First-principles data

LuAgPb(10-10) surface (P-62m), top layer a half-occupied layer of LuAgPb, then Ag
functional: r²SCAN
outward relaxation of surface Lu atoms relative to the slab center: -0.27 Å
outward relaxation of surface Ag atoms relative to the slab center: -0.36 Å
outward relaxation of surface Pb atoms relative to the slab center: 0.51 Å

Sr<sub>2</sub>Zn<sub>2</sub>As<sub>3</sub>(0 0 1) surface (C2/m), top layer Sr, then As
functional: r²SCAN
outward relaxation of surface Sr atoms relative to the slab center: -0.19 Å

In2SbP (P-4m2), (112) surface, ending in In over SbP
functional: r2SCAN+rVV10
outward relaxation of surface In atoms relative to the slab center: -0.55 Å

BaCr(PO<sub>4</sub>)<sub>2</sub>(1 0 0) surface (C2/m), top layer O, then O
functional: r²SCAN
outward relaxation of surface O atoms relative to the slab center: -0.73 Å

CaRhIn<sub>4</sub>(0 0 1) surface (Pmma), top layer Ca, then 2 In
functional: r²SCAN
outward relaxation of surface Ca atoms relative to the slab center: -0.18 Å

LiDySn(10-10) surface (P6<sub>3</sub>mc), top layer 2 Dy, then Li<sub>2</sub>Sn<sub>2</sub>
functional: r²SCAN
outward relaxation of surface Dy atoms relative to the slab center: -0.50 Å

Rb3Er(PO4)2 (P-3m1), (0001) surface, ending in half a plane of Rb over O
functional: r²SCAN
outward relaxation of surface Rb atoms relative to the slab center: -0.36 Å

Y2CS (R-3m), (10-14) surface, ending in Y over CS
functional: r²SCAN
outward relaxation of surface Y atoms relative to the slab center: -0.14 Å

Ba<sub>2</sub>ZnO<sub>3</sub>(0 0 1) surface (C2/c), top layer O, then Ba
functional: r²SCAN
outward relaxation of surface O atoms relative to the slab center: -0.20 Å

Ba<sub>2</sub>PtO<sub>3</sub>(0 0 1) surface (Immm), top layer O, then Ba
functional: r²SCAN
outward relaxation of surface O atoms relative to the slab center: -0.03 Å

Sc6WO12 (R-3), (0001) surface, ending in 3 O over 3 O and 3 Sc
functional: r²SCAN
outward relaxation of surface O atoms relative to the slab center: -0.07 Å

CrMoF<sub>6</sub>(10-14) surface (R-3), top layer F, then F and CrMoF<sub>2</sub>
functional: r2SCAN+U
outward relaxation of surface F atoms relative to the slab center: -0.19 Å

Zr4CuSi4 (C2/m), (112) surface, ending in Si over ZrSi
functional: r²SCAN
outward relaxation of surface Si atoms relative to the slab center: 0.02 Å

Mo2N (I41/amd), (110) surface, ending in Mo2N over Mo2N
functional: r²SCAN
outward relaxation of surface N atoms relative to the slab center: 0.22 Å
outward relaxation of surface Mo atoms relative to the slab center: -0.18 Å

AgCrHfS<sub>4</sub>(1 1 0) surface (Imma), top layer a half-occupied layer of Ag, then S
functional: r²SCAN
outward relaxation of surface Ag atoms relative to the slab center: -1.00 Å

PtPS4 (P-1), (101) surface, ending in S over S and 2 S
functional: r2SCAN+rVV10
outward relaxation of surface S atoms relative to the slab center: 0.03 Å

La<sub>3</sub>Cu(0 2 1) surface (Cmcm), top layer La, then LaCu
functional: r²SCAN
outward relaxation of surface La atoms relative to the slab center: -0.38 Å

Sr3Ru2O7 (Ccce), (010) surface, ending in O over Sr
functional: r²SCAN
outward relaxation of surface O atoms relative to the slab center: 0.00 Å

Sr<sub>3</sub>Ga<sub>4</sub>(0 1 1) surface (Immm), top layer a half-occupied layer of Sr, then Sr and Ga
functional: r²SCAN
outward relaxation of surface Sr atoms relative to the slab center: -0.36 Å

BaYCuS<sub>3</sub>(1 0 0) surface (Cmcm), top layer BaYCuS<sub>3</sub>, then BaYCuS<sub>3</sub>
functional: r²SCAN
outward relaxation of surface Ba atoms relative to the slab center: 0.03 Å
outward relaxation of surface Y atoms relative to the slab center: -0.34 Å
outward relaxation of surface Cu atoms relative to the slab center: -0.33 Å

Ba<sub>2</sub>Ca<sub>2</sub>Bi<sub>2</sub>O(2 1 0) surface (I4/mmm), top layer Ba<sub>2</sub>Ca<sub>2</sub>Bi<sub>2</sub>O, then Ba<sub>2</sub>Ca<sub>2</sub>Bi<sub>2</sub>O
functional: r2SCAN+rVV10
outward relaxation of surface Ba atoms relative to the slab center: 0.12 Å
outward relaxation of surface Ca atoms relative to the slab center: -0.34 Å
outward relaxation of surface Bi atoms relative to the slab center: -0.05 Å
outward relaxation of surface O atoms relative to the slab center: -0.39 Å

TlCuSe(1 0 0) surface (P4/nmm), top layer TlCuSe, then TlCuSe
functional: r2SCAN+rVV10
outward relaxation of surface Tl atoms relative to the slab center: 0.33 Å
outward relaxation of surface Cu atoms relative to the slab center: -0.67 Å
outward relaxation of surface Se atoms relative to the slab center: 0.14 Å

SrNi(CN)<sub>4</sub>·5H<sub>2</sub>O(0 1 0) surface (C2/m), top layer 2 H, then 2 H and 2 N
functional: r2SCAN+rVV10
outward relaxation of surface H atoms relative to the slab center: -0.53 Å

Ca<sub>2</sub>BiPtO<sub>6</sub>(1 1 1) surface (P2<sub>1</sub>/c), top layer O, then 3 O
functional: r²SCAN
outward relaxation of surface O atoms relative to the slab center: -0.34 Å

CaFe2(P2O7)2 (P-1), (001) surface, ending in half a plane of CaFe over O
functional: r2SCAN+U
outward relaxation of surface Ca atoms relative to the slab center: -0.29 Å
outward relaxation of surface Fe atoms relative to the slab center: -1.29 Å

C<sub>6</sub>H<sub>6</sub>CuN<sub>8</sub>O<sub>4</sub>(1 0 -2) surface (P2<sub>1</sub>/c), top layer a half-occupied layer of H, then a half-occupied layer of H and CH
functional: r2SCAN+rVV10
outward relaxation of surface H atoms relative to the slab center: -0.03 Å

half-Heusler ScNiBi(1 1 0) surface (F-43m), top layer ScNiBi, then ScNiBi
functional: r²SCAN
outward relaxation of surface Sc atoms relative to the slab center: -0.16 Å
outward relaxation of surface Ni atoms relative to the slab center: -0.21 Å
outward relaxation of surface Bi atoms relative to the slab center: 0.21 Å

CuMg5O6 (C2/m), (10-1) surface, ending in O over CuMg5O4
functional: r²SCAN
outward relaxation of surface O atoms relative to the slab center: 0.07 Å

SrAu<sub>2</sub>SnS<sub>4</sub>(0 1 1) surface (I222), top layer a half-occupied layer of Sr, then S
functional: r2SCAN+rVV10
outward relaxation of surface Sr atoms relative to the slab center: -1.00 Å

copper(II) thiocyanate (Cu(SCN)<sub>2</sub>) (P-1), (1 0 0) slab, top layer S, then C
functional: r2SCAN+rVV10
outward relaxation of surface S atoms relative to the slab center: 0.03 Å

h-BN (P63/mmc), (0001) surface, ending in BN over BN
functional: r2SCAN+rVV10
outward relaxation of surface B atoms relative to the slab center: 0.01 Å
outward relaxation of surface N atoms relative to the slab center: 0.01 Å

BiInS<sub>3</sub>(1 0 3) surface (Pnma), top layer S, then 3 S
functional: r2SCAN+rVV10
outward relaxation of surface S atoms relative to the slab center: -0.05 Å